{"formula": "rutile TiO2", "case": "(111) film strained 50% of the way to the lattice of SnO2, space group Cc, the ideal rutile cell's axes a ≤ b, single domain at 0 K and fixed strain", "xc": "PBEsol", "remark": "the same calculation in r2SCAN+rVV10 missed its lab check; the cell is polar, so this may be a frozen ferroelectric's response; undoped rutile TiO2 comes out much too soft", "mean static permittivity": 252, "static permittivity normal to the film": 405, "static permittivity along a": 134, "static permittivity along b": 134, "static permittivity along c": 488}
{"formula": "perovskite SrTiO₃ with 1 substitutional Al_Ti and 1 interstitial H in 8 formula units", "case": "lowest-energy config. found, stress = 0, SG P1, pseudocubic a ≤ b ≤ c, single domain, 0 K, const. strain", "xc": "PBEsol", "remark": "the same calculation in r2SCAN+rVV10 missed its lab check; a very soft mode makes the permittivity uncertain along one axis; functionals disagree over twofold along one direction; the cell is polar, so this may be a frozen ferroelectric's response; omits the quantum motion that keeps real SrTiO3 non-polar", "mean static permittivity": 343, "static permittivity along a": 130, "static permittivity along b": 107, "static permittivity along c": 790}